Computed values

r2SCAN+rVV10 run on P63/mmc Na3As(0001) on F-43m TiCoSb(100) finished: work of separation = 0.956 J/m², shortest distance across = 2.40 Å, interface dipole = -1.89 eV
r2SCAN+rVV10 with HSE06 band edges run on Im-3m Fe(110) on Fm-3m Li2O(111) (remark: this method failed a lab check: a barrier's change between two metals on one substrate) finished: electron barrier = 4.61 eV, hole barrier = 2.06 eV
DFT (r2SCAN) run on W contact to CdS(0001) finished: interface energy = 1.35 J/m²
DFT (r2SCAN) run on Ti₄GaC₃ MAX phase finished: bulk modulus = 187 GPa
r2SCAN+rVV10 with HSE06 band edges run on CdP₂(100) (Pna2₁) covered by KF(100) (Fm3̄m) finished: valence offset (film less substrate) = -4.28 eV, conduction offset (film less substrate) = 2.00 eV
HSE06+SOC run on AlN/In0.0625Al0.9375N on GaN(0001) (remark: this method failed a lab check: barrier for holes) finished: hole barrier from the first layer into the second = 0.0409 eV
r2SCAN+rVV10 run on ZrO₂(111̄) (P2₁/c) with a HoRh(100) (Pm3̄m) overlayer finished: shortest distance across = 2.29 Å, interface dipole = 0.437 eV
r2SCAN+rVV10 run on P63/mcm Y5Si3(10-10) on P21/m MoTe2(001) finished: work of separation = 1.58 J/m², shortest distance across = 2.94 Å, contact potential = -1.76 eV
r2SCAN+rVV10 run on SnP₂S₆ bilayer finished: normal stiffness = 49.6 GPa/nm, shear stiffness = 12.5 GPa/nm, gap between the layers' outermost nuclei = 3.21 Å
r2SCAN+rVV10 run on NaBr(100) (Fm3̄m) with a HoTe(100) (Fm3̄m) overlayer finished: shortest distance across = 3.07 Å, interface dipole = 0.748 eV
DFT (r2SCAN) run on TiN on InAs(110) finished: interface energy = 1.85 J/m²
r2SCAN+rVV10 with HSE06 band edges run on RbTmO₂(0001) (R3̄m) covered by AlSb(110) (F4̄3m), fit 2 (remark: 4f levels left out) finished: valence offset (film less substrate) = -0.0852 eV, conduction offset (film less substrate) = -3.65 eV
r2SCAN+rVV10 with HSE06 band edges run on Bi₃Se₄(0001) (R3̄m)/PbF₄(001) (I4/mmm) (remark: this method failed a lab check: a barrier's change between two metals on one substrate) finished: electron barrier = 0.0449 eV, hole barrier = 3.71 eV
DFT (r2SCAN) run on LuTc₂SiC in Immm, no. 71 finished: bulk modulus = 186 GPa
r2SCAN+rVV10 with HSE06 band edges run on PtSeS/PdSe₂ heterobilayer finished: electron barrier from the lower sheet into the upper = -0.726 eV
HSE06+SOC run on GeSn (Sn content 6.25%)/GaAsSb (Sb content 50%), (110) orientation, at the in-plane lattice constant of In₀.₂Ga₀.₈As (remark: this method failed a lab check: barrier for electrons) finished: electron barrier from the first layer into the second = 0.360 eV